We ran r2SCAN+rVV10 on amorphous Si0.57K0.3B0.13Ox (remark: a learned potential made the glass) and found that its mean bond length is 2.130 Å and its formation energy is -2.78 eV/atom.

We ran r2SCAN+rVV10 on amorphous Si0.5B0.22Li0.18Al0.1Ox (remark: a learned potential made the glass) and found that its mean bond length is 1.656 Å and its formation energy is -2.84 eV/atom.